Calculated properties

Crystal	System	Functional	Remark	Result
Al substituted at the Ta position in non-crystalline Ta50C25N25	avg. over sites	PBEsol on r2SCAN geometries	not checked against measurements; a learned potential made the glass; some hops end in hardly any well; only 2 sites gave a value; sites were chosen for an easy hop of the host's atom	vacancy-mediated migration barrier into an adjacent Ta vacancy 0.05 eV; vacancy-assisted diffusion activation energy measured from the Ta self-diffusion value (difference of migration barriers, less the binding to the vacancy) -1.53 eV
Pd substituted at the Ta position in non-crystalline Ta2N	avg. over sites	r2SCAN	not checked against measurements; a learned potential made the glass; only 2 sites gave a value; sites were chosen for an easy hop of the host's atom	vacancy-mediated migration barrier into an adjacent Ta vacancy 0.25 eV